Relaxed structures from a DFT study of Hf on Al's site next to Hf on Al's site in AlN (P63mc)

They can include metastable forms and reference structures, such as a clean host or a free molecule. Learned potentials proposed many of the starting structures, and made any amorphous part.

A periodic cell (Al148Hf2N150, charge +1, net moment 1 μB), relaxed in r2SCAN:
300
Lattice="15.5355 0 0 -7.7677 13.4541 0 0 0 14.9367" pbc="T T T"
Al 0.005 1.789 0.003
Al 3.107 1.793 -0.001
Al 9.315 1.785 0
Al 12.428 1.789 0.01
Al -1.549 4.482 0.011
Al 1.561 4.487 0
Al 7.756 4.485 0
Al 10.875 4.486 0.018
Al -3.108 7.182 0.01
Al 0.01 7.182 0.001
Al 3.108 7.177 0.001
Al 6.207 7.179 0.002
Al 9.316 7.179 0.01
Al -4.664 9.874 0.003
Al -1.549 9.873 0
Al 1.555 9.868 0
Al 4.659 9.866 0.001
Al 7.762 9.869 0.003
Al -6.215 12.558 0
Al -3.109 12.559 -0.001
Al 3.106 12.551 0.002
Al 6.213 12.552 0.003
N 0.003 1.788 1.897
N 3.106 1.793 1.898
N 6.21 1.792 1.896
N 9.314 1.782 1.891
N 12.427 1.791 1.914
N -1.549 4.481 1.913
N 1.561 4.489 1.895
N 4.658 4.486 1.896
N 7.753 4.486 1.891
N 10.875 4.486 1.935
N -3.109 7.183 1.913
N 0.011 7.183 1.894
N 3.108 7.178 1.899
N 6.208 7.179 1.899
N 9.317 7.177 1.914
N -4.665 9.874 1.897
N -1.547 9.872 1.895
N 1.555 9.867 1.899
N 4.659 9.866 1.9
N 7.762 9.868 1.899
N -6.216 12.557 1.899
N -3.109 12.558 1.898
N -0.001 12.556 1.896
N 3.106 12.552 1.899
N 6.212 12.553 1.899
Al 1.557 0.894 2.489
Al 4.658 0.896 2.487
Al 7.759 0.891 2.485
Al 10.865 0.888 2.48
Al 13.989 0.888 2.482
Al 0.019 3.58 2.472
Al 3.11 3.586 2.485
Al 6.204 3.584 2.485
Al 9.294 3.573 2.457
Al 12.438 3.58 2.493
Al -1.539 6.288 2.463
Al 1.559 6.281 2.488
Al 4.657 6.278 2.487
Al 7.754 6.276 2.48
Al 10.873 6.292 2.493
Al -3.105 8.991 2.472
Al 0.004 8.974 2.488
Al 3.106 8.97 2.488
Al 6.21 8.97 2.489
Al 9.317 8.981 2.482
Al -4.662 11.666 2.489
Al -1.554 11.665 2.485
Al 1.55 11.659 2.487
Al 4.658 11.657 2.489
Al 7.767 11.661 2.487
N 9.275 3.562 4.341
N 1.556 0.894 4.389
N 4.656 0.895 4.387
N 7.755 0.89 4.383
N 10.859 0.888 4.378
N 13.992 0.887 4.379
N 0.03 3.576 4.365
N 3.112 3.583 4.383
N 6.201 3.581 4.383
N 12.444 3.583 4.427
N -1.532 6.292 4.353
N 1.557 6.278 4.388
N 4.655 6.276 4.386
N 7.751 6.271 4.378
N 10.877 6.296 4.427
N -3.104 9.003 4.365
N 0 8.974 4.388
N 3.106 8.97 4.388
N 6.211 8.969 4.389
N 9.317 8.985 4.379
N -4.663 11.665 4.389
N -1.556 11.668 4.383
N 1.548 11.658 4.386
N 4.658 11.659 4.389
N 7.768 11.661 4.385
Al 12.426 1.746 4.942
Al -1.495 4.505 4.904
Al 10.821 4.454 4.856
Al -3.061 7.218 4.904
Al 9.278 7.199 4.942
Al 0.006 1.789 4.97
Al 3.107 1.793 4.976
Al 6.206 1.79 4.975
Al 9.303 1.779 4.965
Al 1.572 4.485 4.972
Al 4.656 4.484 4.975
Al 7.745 4.478 4.965
Al 0.015 7.185 4.981
Al 3.108 7.177 4.978
Al 6.2 7.176 4.976
Al -4.663 9.875 4.97
Al -1.545 9.883 4.972
Al 1.555 9.867 4.978
Al 4.657 9.865 4.978
Al 7.759 9.873 4.975
Al 3.1 12.546 4.976
Al 6.215 12.548 4.975
Al -6.216 12.557 4.977
Al -3.109 12.559 4.976
Al -0.004 12.555 4.975
N 10.684 4.375 6.722
N 12.42 1.655 6.838
N -1.373 4.543 6.794
N 9.196 7.239 6.838
N -2.967 7.304 6.794
N -0.002 1.789 6.879
N 3.105 1.792 6.878
N 6.205 1.789 6.879
N 9.297 1.755 6.873
N 1.598 4.489 6.874
N 4.657 4.486 6.876
N 7.721 4.484 6.873
N 0.03 7.194 6.883
N 3.107 7.18 6.877
N 6.18 7.18 6.876
N -4.667 9.869 6.879
N -1.529 9.904 6.874
N 1.557 9.866 6.877
N 4.655 9.864 6.878
N 7.748 9.883 6.875
N 3.093 12.527 6.876
N 6.218 12.533 6.875
N -6.218 12.556 6.879
N -3.111 12.558 6.878
N -0.002 12.554 6.876
Hf 12.463 3.646 7.442
Hf 10.942 6.281 7.442
Al 10.844 0.846 7.467
Al 14.001 0.847 7.47
Al 1.558 0.891 7.469
Al 4.654 0.894 7.469
Al 7.746 0.878 7.47
Al 9.213 3.526 7.463
Al 0.087 3.578 7.467
Al 3.125 3.582 7.471
Al 6.186 3.58 7.47
Al -1.512 6.303 7.479
Al 1.568 6.283 7.469
Al 4.644 6.277 7.469
Al 7.707 6.279 7.467
Al 0.01 8.981 7.469
Al 3.106 8.97 7.468
Al 6.203 8.972 7.467
Al 9.287 9.012 7.47
Al -3.073 9.051 7.467
Al 1.543 11.648 7.469
Al -4.664 11.669 7.469
Al -1.55 11.68 7.471
Al 4.656 11.65 7.467
Al 7.766 11.66 7.471
N 1.551 0.897 9.369
N 4.658 0.896 9.368
N 7.766 0.899 9.371
N 10.874 0.895 9.371
N 13.982 0.892 9.37
N 0.001 3.591 9.368
N 3.11 3.585 9.371
N 6.214 3.587 9.371
N 9.328 3.592 9.364
N -1.543 6.286 9.39
N 1.557 6.277 9.372
N 4.658 6.276 9.37
N 7.765 6.28 9.371
N -3.105 8.971 9.368
N 0 8.975 9.372
N 3.106 8.97 9.369
N 6.213 8.969 9.369
N 9.316 8.974 9.37
N -4.662 11.66 9.369
N -1.556 11.665 9.371
N 1.549 11.66 9.37
N 4.659 11.66 9.369
N 7.768 11.661 9.371
N 12.442 3.571 9.496
N 10.866 6.3 9.496
Al 12.431 1.746 10.01
Al 0.001 1.791 9.965
Al 3.107 1.792 9.961
Al 6.21 1.792 9.961
Al 9.318 1.788 9.967
Al -1.517 4.505 10.02
Al 1.564 4.487 9.965
Al 4.66 4.485 9.963
Al 7.761 4.486 9.967
Al 10.86 4.477 10.037
Al -3.072 7.199 10.02
Al 0.018 7.187 9.97
Al 3.109 7.178 9.961
Al 6.203 7.178 9.963
Al 9.28 7.203 10.01
Al -4.663 9.87 9.965
Al -1.547 9.876 9.965
Al 1.555 9.868 9.961
Al 4.658 9.866 9.959
Al 7.759 9.872 9.965
Al 3.103 12.548 9.963
Al 6.214 12.548 9.965
Al -6.215 12.558 9.961
Al -3.109 12.559 9.961
Al -0.001 12.558 9.963
N -0.003 1.795 11.863
N 3.106 1.793 11.858
N 6.212 1.794 11.857
N 9.322 1.796 11.865
N 12.428 1.782 11.891
N -1.545 4.491 11.899
N 1.554 4.484 11.862
N 4.66 4.486 11.859
N 7.769 4.486 11.865
N 10.868 4.482 11.908
N -3.098 7.182 11.899
N 0.004 7.179 11.868
N 3.108 7.177 11.858
N 6.212 7.176 11.86
N 9.31 7.183 11.891
N -4.662 9.865 11.863
N -1.555 9.869 11.862
N 1.554 9.868 11.858
N 4.66 9.867 11.858
N 7.766 9.867 11.862
N -6.216 12.557 11.858
N -3.109 12.558 11.858
N 0 12.558 11.859
N 3.105 12.557 11.86
N 6.213 12.557 11.862
Al 1.555 0.896 12.449
Al 4.659 0.897 12.448
Al 7.763 0.896 12.448
Al 3.109 3.586 12.449
Al 6.21 3.586 12.448
Al 4.658 6.279 12.45
Al 3.107 8.97 12.449
Al -4.662 11.664 12.449
Al -1.555 11.665 12.449
Al 1.552 11.659 12.45
Al 10.869 0.889 12.465
Al 13.987 0.889 12.466
Al 0.011 3.584 12.468
Al 9.312 3.583 12.477
Al 12.432 3.582 12.472
Al -1.542 6.286 12.482
Al 1.559 6.28 12.452
Al 7.757 6.279 12.465
Al 10.871 6.287 12.472
Al -3.106 8.982 12.468
Al 0.003 8.975 12.452
Al 6.211 8.97 12.451
Al 9.317 8.98 12.466
Al 4.659 11.658 12.451
Al 7.767 11.661 12.451
N 1.554 0.896 14.346
N 4.659 0.897 14.345
N 7.764 0.896 14.344
N 3.108 3.586 14.346
N 6.211 3.586 14.344
N 1.556 6.279 14.347
N 4.659 6.279 14.347
N 0.001 8.973 14.347
N 3.107 8.97 14.347
N 6.212 8.97 14.348
N -4.662 11.663 14.346
N -1.555 11.663 14.346
N 1.552 11.661 14.347
N 4.659 11.659 14.348
N 7.767 11.661 14.348
N 10.873 0.894 14.358
N 13.983 0.895 14.36
N 0.004 3.586 14.361
N 9.319 3.587 14.37
N 12.428 3.587 14.37
N -1.551 6.281 14.374
N 7.764 6.28 14.358
N 10.873 6.28 14.37
N -3.108 8.975 14.361
N 9.319 8.973 14.36
Al 6.21 1.793 14.934
Al 4.659 4.485 14.935
Al -0.001 12.557 14.935

A periodic cell (Al148Hf2N150, net moment 2 μB), relaxed in r2SCAN:
300
Lattice="15.5355 0 0 -7.7677 13.4541 0 0 0 14.9367" pbc="T T T"
Al -0.044 1.805 0.007
Al 9.422 1.808 0.012
Al 12.448 1.801 0.007
Al 2.946 1.886 0.017
Al -1.566 4.491 0.003
Al 1.522 4.517 0.007
Al 7.774 4.518 0.001
Al 10.876 4.493 0.002
Al -3.114 7.17 0.002
Al 0.003 7.155 0.007
Al 3.099 7.184 0.002
Al 9.32 7.176 0.004
Al -4.687 9.843 0.001
Al -1.516 9.772 0.012
Al 1.566 9.849 0.002
Al 4.663 9.865 0
Al 0.057 12.524 0
Al 3.128 12.554 0.002
Al 6.203 12.559 0.002
N -0.005 1.798 1.909
N 3.1 1.798 1.91
N 9.338 1.794 1.911
N 12.435 1.798 1.908
N -1.558 4.487 1.904
N 1.547 4.487 1.909
N 4.658 4.486 1.904
N 7.772 4.492 1.902
N 10.874 4.486 1.903
N -3.109 7.175 1.903
N -0.001 7.167 1.908
N 3.104 7.174 1.904
N 6.214 7.175 1.901
N 9.322 7.175 1.905
N -4.665 9.859 1.902
N -1.546 9.851 1.911
N 1.558 9.857 1.907
N 4.662 9.865 1.902
N 7.768 9.866 1.901
N 0.022 12.544 1.917
N -6.217 12.558 1.904
N 3.117 12.558 1.907
N 6.214 12.56 1.904
N 6.242 1.808 2
N -3.105 12.525 2
Al 1.547 0.895 2.502
Al 4.67 0.891 2.515
Al 7.796 0.88 2.528
Al 10.888 0.894 2.501
Al 13.982 0.897 2.498
Al -0.006 3.591 2.496
Al 3.105 3.594 2.502
Al 6.22 3.612 2.513
Al 9.322 3.59 2.497
Al 12.427 3.59 2.495
Al -1.557 6.278 2.495
Al 1.553 6.278 2.498
Al 4.659 6.282 2.492
Al 7.768 6.283 2.494
Al 10.874 6.279 2.494
Al -3.109 8.967 2.497
Al 0.009 8.959 2.501
Al 3.112 8.966 2.493
Al 6.215 8.969 2.49
Al 9.317 8.966 2.494
Al -4.679 11.642 2.513
Al -1.525 11.644 2.528
Al 1.572 11.649 2.499
Al 4.666 11.657 2.493
Al 7.764 11.659 2.492
N 1.551 0.896 4.4
N 4.654 0.9 4.414
N 7.78 0.89 4.419
N 10.88 0.896 4.398
N 13.981 0.896 4.395
N -0.003 3.589 4.393
N 3.107 3.589 4.4
N 6.215 3.599 4.41
N 9.32 3.588 4.397
N 12.427 3.589 4.393
N -1.555 6.279 4.393
N 1.554 6.279 4.395
N 4.661 6.28 4.392
N 7.768 6.28 4.393
N 10.874 6.279 4.392
N -3.108 8.97 4.397
N 0.003 8.965 4.398
N 3.111 8.967 4.392
N 6.215 8.968 4.39
N 9.32 8.968 4.393
N -4.67 11.653 4.41
N -1.542 11.653 4.419
N 1.562 11.655 4.4
N 4.664 11.658 4.392
N 7.766 11.659 4.392
Al -0.003 1.796 4.981
Al 3.105 1.795 4.992
Al 6.216 1.796 4.982
Al 9.329 1.795 4.992
Al 12.431 1.796 4.983
Al -1.556 4.486 4.982
Al 1.55 4.486 4.981
Al 4.66 4.49 4.988
Al 7.77 4.489 4.99
Al 10.875 4.486 4.982
Al -3.108 7.174 4.982
Al 0 7.172 4.983
Al 3.108 7.175 4.982
Al 6.214 7.176 4.98
Al 9.321 7.175 4.982
Al -4.664 9.862 4.99
Al -1.551 9.858 4.992
Al 1.559 9.861 4.983
Al 4.663 9.865 4.981
Al 7.767 9.865 4.98
Al -6.219 12.555 4.988
Al -3.108 12.554 4.982
Al 0.011 12.55 5
Al 3.114 12.555 4.983
Al 6.214 12.556 4.982
N -0.004 1.797 6.876
N 3.107 1.794 6.892
N 6.214 1.794 6.888
N 9.325 1.795 6.888
N 12.429 1.796 6.88
N -1.556 4.486 6.879
N 1.549 4.487 6.876
N 4.661 4.488 6.885
N 7.768 4.486 6.888
N 10.875 4.486 6.879
N -3.109 7.174 6.879
N -0.002 7.173 6.88
N 3.107 7.175 6.879
N 6.214 7.177 6.879
N 9.321 7.175 6.88
N -4.662 9.865 6.888
N -1.553 9.862 6.888
N 1.556 9.862 6.879
N 4.662 9.865 6.88
N 7.766 9.865 6.879
N -6.217 12.555 6.885
N -3.107 12.557 6.888
N 0.004 12.555 6.897
N 3.112 12.556 6.879
N 6.214 12.557 6.879
Al 1.545 0.897 7.461
Al 4.663 0.895 7.479
Al 7.769 0.9 7.473
Al 10.88 0.895 7.468
Al 13.981 0.897 7.467
Al -0.003 3.589 7.467
Al 3.103 3.595 7.461
Al 6.214 3.588 7.473
Al 9.324 3.591 7.469
Al 12.428 3.589 7.469
Al -1.555 6.278 7.469
Al 1.553 6.279 7.467
Al 4.661 6.282 7.47
Al 7.767 6.281 7.469
Al 10.874 6.279 7.47
Al -3.109 8.965 7.469
Al 0.004 8.966 7.468
Al 3.11 8.968 7.47
Al 6.214 8.969 7.47
Al 9.318 8.968 7.469
Al -4.661 11.66 7.473
Al -1.556 11.657 7.473
Al 1.563 11.655 7.467
Al 4.663 11.658 7.47
Al 7.765 11.658 7.47
N 1.538 0.896 9.35
N 4.663 0.895 9.397
N 7.77 0.901 9.375
N 10.881 0.893 9.363
N 13.979 0.896 9.364
N -0.005 3.59 9.364
N 3.1 3.601 9.35
N 6.212 3.588 9.378
N 9.324 3.592 9.364
N 12.426 3.589 9.367
N -1.556 6.279 9.367
N 1.552 6.281 9.364
N 4.66 6.283 9.366
N 7.766 6.282 9.366
N 10.873 6.279 9.368
N -3.11 8.964 9.364
N 0.006 8.966 9.363
N 3.11 8.968 9.368
N 6.214 8.969 9.369
N 9.317 8.969 9.366
N -4.662 11.661 9.378
N -1.556 11.656 9.375
N 1.565 11.653 9.36
N 4.663 11.658 9.368
N 7.763 11.658 9.366
Al 3.081 1.808 9.922
Al 9.335 1.799 9.946
Al 4.65 4.49 9.948
Al -1.552 9.852 9.946
Al 0.014 12.549 9.933
Al -6.224 12.563 9.948
Al -0.008 1.798 9.953
Al 6.224 1.799 9.973
Al 12.429 1.795 9.955
Al -1.557 4.486 9.957
Al 1.546 4.489 9.953
Al 7.773 4.49 9.951
Al 10.875 4.487 9.959
Al -3.109 7.173 9.959
Al -0.001 7.173 9.955
Al 3.105 7.176 9.957
Al 6.213 7.177 9.959
Al 9.32 7.176 9.956
Al -4.663 9.858 9.951
Al 1.557 9.863 9.957
Al 4.661 9.866 9.959
Al 7.766 9.866 9.959
Al -3.107 12.546 9.973
Al 3.112 12.556 9.957
Al 6.212 12.558 9.957
N -0.017 1.803 11.85
N 3.055 1.824 11.793
N 9.346 1.802 11.835
N 1.537 4.494 11.85
N 4.641 4.494 11.844
N 7.779 4.495 11.845
N -1.548 9.841 11.835
N -4.665 9.851 11.845
N 0.032 12.538 11.817
N -6.232 12.569 11.844
N 6.232 1.805 11.904
N 12.432 1.8 11.851
N -1.561 4.489 11.856
N 10.875 4.488 11.858
N -3.11 7.174 11.858
N -0.004 7.169 11.851
N 3.102 7.177 11.855
N 6.212 7.175 11.858
N 9.321 7.175 11.854
N 1.557 9.859 11.856
N 4.661 9.866 11.858
N 7.767 9.868 11.858
N -3.108 12.536 11.904
N 3.115 12.558 11.856
N 6.21 12.561 11.855
Al 1.534 0.909 12.439
Al 4.605 0.929 12.355
Al 7.82 0.861 12.404
Al 10.889 0.897 12.446
Al 13.977 0.9 12.445
Al -0.01 3.593 12.445
Al 3.087 3.598 12.439
Al 6.21 3.638 12.423
Al 9.323 3.587 12.442
Al 12.426 3.589 12.446
Al -1.556 6.279 12.446
Al 1.549 6.281 12.445
Al 4.653 6.286 12.448
Al 7.77 6.285 12.447
Al 10.872 6.28 12.446
Al -3.106 8.967 12.442
Al 0.006 8.957 12.446
Al 3.11 8.967 12.449
Al 6.213 8.97 12.449
Al 9.316 8.964 12.447
Al -4.707 11.638 12.423
Al -1.496 11.632 12.404
Al 4.664 11.659 12.449
Al 7.758 11.663 12.448
Al 1.573 11.648 12.453
N 4.349 1.077 14.177
N 8.016 0.825 14.279
N 1.471 0.905 14.344
N 10.935 0.894 14.347
N 13.971 0.896 14.345
N 9.324 3.596 14.349
N 12.424 3.592 14.349
N 3.058 3.654 14.344
N 6.201 3.727 14.304
N -1.56 6.279 14.349
N 1.548 6.288 14.345
N 4.647 6.307 14.347
N 7.774 6.299 14.346
N 10.871 6.28 14.348
N 0.032 8.919 14.347
N -3.113 8.962 14.349
N 3.116 8.966 14.348
N 6.213 8.97 14.348
N 9.307 8.953 14.346
N -1.368 11.481 14.279
N -4.788 11.602 14.304
N 4.668 11.654 14.348
N 7.736 11.657 14.347
N -0.018 3.598 14.35
N 1.606 11.629 14.351
Hf 6.223 1.66 14.825
Hf -2.987 12.616 14.825
Al 4.632 4.523 14.935
Al 6.211 7.18 14.935
Al 7.762 9.866 14.935
Al -6.262 12.562 14.935

A periodic cell (Al148Hf2N150, charge -1, net moment 1 μB), relaxed in r2SCAN:
300
Lattice="15.5355 0 0 -7.7677 13.4541 0 0 0 14.9367" pbc="T T T"
Al 0.002 1.808 0.004
Al 3.098 1.799 0.004
Al 6.188 1.82 0.004
Al -1.557 4.487 0.003
Al 1.542 4.475 0.004
Al 4.664 4.46 0.008
Al 7.754 4.5 0.002
Al 3.132 7.063 0.014
Al 6.207 7.179 0.004
Al 9.315 7.179 0.001
Al -4.681 9.871 0.002
Al 4.62 9.89 0.003
Al 7.761 9.871 0.004
Al -6.191 12.566 0.008
Al -3.143 12.566 0.004
Al 6.323 12.591 0.014
N 0.006 1.796 1.907
N 3.108 1.793 1.905
N 6.215 1.791 1.907
N 9.325 1.798 1.903
N 12.442 1.814 1.901
N -1.551 4.483 1.905
N 1.554 4.478 1.907
N 4.664 4.468 1.91
N 7.764 4.484 1.904
N 10.874 4.487 1.902
N 3.12 7.142 1.917
N -3.11 7.174 1.902
N -0.01 7.153 1.901
N 6.219 7.163 1.91
N 9.322 7.175 1.904
N 4.692 9.848 1.949
N -4.662 9.869 1.904
N -1.556 9.86 1.903
N 7.781 9.868 1.91
N -6.199 12.562 1.91
N -3.104 12.558 1.907
N 0.009 12.552 1.893
N 6.249 12.562 1.917
N 1.553 9.773 2.07
N 3.188 12.603 2.07
Al 1.556 0.899 2.495
Al 4.662 0.896 2.492
Al 7.778 0.89 2.489
Al 10.895 0.939 2.526
Al 13.984 0.901 2.496
Al -0.001 3.588 2.494
Al 3.107 3.584 2.495
Al 6.219 3.581 2.497
Al 9.32 3.59 2.488
Al 12.431 3.596 2.491
Al -1.56 6.271 2.491
Al 1.551 6.274 2.496
Al 4.673 6.26 2.502
Al 7.771 6.275 2.492
Al 10.874 6.279 2.489
Al -0.026 8.931 2.526
Al 3.149 8.934 2.547
Al -3.11 8.969 2.488
Al 6.236 8.957 2.501
Al 9.326 8.968 2.492
Al 1.609 11.628 2.458
Al 4.712 11.641 2.547
Al -4.653 11.659 2.497
Al -1.542 11.654 2.489
Al 7.79 11.658 2.502
N 1.556 0.897 4.394
N 4.661 0.897 4.39
N 7.772 0.896 4.392
N 10.881 0.923 4.422
N 13.985 0.899 4.399
N 0 3.587 4.394
N 3.108 3.585 4.394
N 6.218 3.584 4.394
N 9.322 3.592 4.39
N 12.431 3.592 4.393
N -1.557 6.274 4.393
N 1.553 6.274 4.399
N 4.669 6.267 4.401
N 7.774 6.274 4.393
N 10.876 6.278 4.39
N 3.132 8.948 4.436
N -3.111 8.967 4.39
N -0.02 8.951 4.422
N 6.234 8.957 4.407
N 9.328 8.966 4.393
N 4.691 11.648 4.437
N -4.656 11.658 4.394
N -1.55 11.656 4.392
N 1.557 11.658 4.392
N 7.781 11.658 4.401
Al 0.003 1.795 4.982
Al 3.109 1.792 4.982
Al 6.217 1.79 4.974
Al 9.322 1.8 4.985
Al 12.435 1.802 4.993
Al -1.553 4.484 4.982
Al 1.554 4.481 4.982
Al 4.664 4.476 4.984
Al 7.77 4.484 4.981
Al 10.875 4.486 4.979
Al -3.108 7.174 4.979
Al -0.004 7.165 4.993
Al 3.113 7.159 4.996
Al 6.222 7.168 4.986
Al 9.324 7.174 4.981
Al -4.659 9.864 4.981
Al -1.559 9.862 4.985
Al 1.555 9.86 4.957
Al 4.682 9.854 5.002
Al 7.778 9.863 4.986
Al 0.012 12.55 4.972
Al -6.206 12.558 4.984
Al -3.102 12.556 4.974
Al 3.113 12.558 4.957
Al 6.231 12.56 4.996
N 0.004 1.796 6.879
N 3.107 1.794 6.879
N 6.211 1.795 6.87
N 9.321 1.8 6.88
N 12.434 1.799 6.888
N -1.553 4.484 6.881
N 1.554 4.48 6.879
N 4.661 4.479 6.88
N 7.768 4.485 6.879
N 10.875 4.486 6.879
N -3.109 7.174 6.879
N -0.002 7.168 6.888
N 3.109 7.163 6.891
N 6.218 7.17 6.882
N 9.322 7.175 6.881
N -4.661 9.866 6.879
N -1.559 9.863 6.88
N 1.554 9.862 6.873
N 4.67 9.861 6.897
N 7.775 9.865 6.882
N -6.209 12.559 6.88
N -3.11 12.559 6.87
N 0.002 12.556 6.877
N 3.111 12.558 6.873
N 6.225 12.561 6.891
Al 1.555 0.898 7.47
Al 4.66 0.897 7.464
Al 7.766 0.901 7.451
Al 10.875 0.896 7.461
Al 13.987 0.901 7.47
Al 0 3.588 7.471
Al 3.107 3.586 7.47
Al 6.215 3.585 7.467
Al 9.322 3.591 7.469
Al 12.428 3.591 7.472
Al -1.557 6.277 7.472
Al 1.552 6.272 7.47
Al 4.666 6.273 7.471
Al 7.77 6.277 7.473
Al 10.875 6.278 7.471
Al -3.11 8.967 7.469
Al 0.001 8.969 7.461
Al 3.106 8.965 7.462
Al 6.224 8.964 7.471
Al 9.324 8.968 7.473
Al -4.658 11.66 7.467
Al -1.558 11.659 7.451
Al 1.56 11.656 7.46
Al 4.663 11.663 7.462
Al 7.776 11.658 7.471
N 7.76 0.912 9.338
N -1.571 11.659 9.338
N 1.552 0.899 9.367
N 4.656 0.899 9.36
N 10.873 0.9 9.363
N 13.985 0.904 9.362
N -0.002 3.589 9.368
N 3.105 3.588 9.367
N 6.213 3.59 9.363
N 9.32 3.594 9.365
N 12.425 3.593 9.367
N -1.56 6.278 9.367
N 1.549 6.272 9.362
N 4.667 6.274 9.364
N 7.768 6.279 9.371
N 10.873 6.28 9.37
N -3.114 8.967 9.365
N -0.004 8.969 9.363
N 3.106 8.963 9.362
N 6.224 8.964 9.362
N 9.321 8.968 9.371
N -4.663 11.66 9.363
N 1.555 11.659 9.374
N 4.665 11.664 9.362
N 7.775 11.657 9.364
Al 9.312 1.797 9.943
Al 3.107 7.163 9.944
Al -1.561 9.873 9.943
Al 4.668 9.862 9.936
Al -0.024 12.571 9.906
Al 6.225 12.563 9.944
Al 0 1.796 9.96
Al 3.105 1.795 9.958
Al 6.21 1.796 9.951
Al 12.43 1.798 9.952
Al -1.556 4.486 9.96
Al 1.551 4.484 9.96
Al 4.66 4.483 9.957
Al 7.765 4.486 9.959
Al 10.872 4.486 9.961
Al -3.11 7.177 9.961
Al -0.003 7.172 9.952
Al 6.214 7.176 9.964
Al 9.32 7.176 9.963
Al -4.663 9.868 9.959
Al 1.553 9.855 9.959
Al 7.767 9.866 9.964
Al -6.213 12.558 9.957
Al -3.112 12.559 9.951
Al 3.116 12.563 9.959
N 6.197 1.804 11.847
N 9.299 1.804 11.834
N 12.436 1.804 11.843
N 3.108 7.147 11.827
N -0.005 7.164 11.843
N -1.574 9.881 11.834
N 4.679 9.855 11.818
N -3.124 12.566 11.847
N -0.059 12.591 11.768
N 6.239 12.571 11.827
N 0 1.799 11.857
N 3.1 1.798 11.856
N -1.556 4.486 11.855
N 1.549 4.482 11.857
N 4.656 4.479 11.852
N 7.76 4.49 11.856
N 10.869 4.487 11.859
N -3.112 7.179 11.859
N 6.211 7.175 11.863
N 9.317 7.178 11.861
N 1.55 9.845 11.87
N -4.669 9.87 11.856
N 7.766 9.869 11.863
N -6.212 12.564 11.852
N 3.124 12.57 11.87
Al 1.5 11.691 12.339
Al 1.55 0.899 12.448
Al 4.653 0.901 12.444
Al 7.751 0.901 12.435
Al 10.864 0.935 12.435
Al 13.98 0.898 12.444
Al -0.005 3.59 12.448
Al 3.103 3.589 12.448
Al 6.208 3.59 12.446
Al 12.426 3.592 12.449
Al -1.558 6.279 12.449
Al 1.551 6.279 12.444
Al 3.145 8.944 12.412
Al -0.038 8.959 12.435
Al 4.701 11.64 12.412
Al -4.665 11.664 12.446
Al -1.566 11.672 12.435
Al 9.312 3.591 12.45
Al 4.659 6.27 12.45
Al 7.762 6.281 12.454
Al 10.87 6.281 12.452
Al -3.115 8.975 12.45
Al 6.212 8.97 12.47
Al 9.316 8.972 12.454
Al 7.774 11.665 12.45
N 1.244 11.839 14.123
N 4.643 0.907 14.349
N 13.992 0.924 14.35
N 7.719 0.964 14.338
N 10.851 1.051 14.296
N -0.005 3.59 14.348
N 6.208 3.594 14.346
N 9.299 3.626 14.348
N 12.432 3.613 14.346
N 4.689 6.219 14.349
N -1.574 6.263 14.346
N 1.535 6.256 14.35
N 10.867 6.283 14.349
N 3.259 8.744 14.268
N -0.146 8.912 14.296
N -3.151 8.969 14.348
N 4.932 11.641 14.268
N -4.67 11.662 14.346
N -1.636 11.669 14.338
N 7.833 11.665 14.349
N 1.551 0.904 14.351
N 3.1 3.586 14.351
N 7.763 6.286 14.351
N 6.223 8.964 14.366
N 9.312 8.969 14.351
Al 9.298 1.83 14.927
Al 12.422 1.824 14.93
Al 10.868 4.49 14.933
Al -3.115 7.178 14.933
Al -0.03 7.166 14.93
Al -1.597 9.868 14.927
Hf 1.715 9.942 14.905
Hf 3.122 12.379 14.905
Al -0.134 12.634 14.928
